Calculated properties

DFT-HSE06 gives an O vacancy near the interface of amorphous Al2O3 on β-Ga2O3(-201) (4.4 Å into the amorphous Al2O3 from interface 2, at a site bonded to 3 Al) (remark: one site in one model; one charge is only metastable; this method missed its lab check) a vertical level above valence band of β-Ga2O3 (charge 0 to +1) of 3.08 eV, an E_relax after vertical transition (0 → +1) of 1.51 eV and a ΔQ (+1/0) of 2.9 amu^½ Å.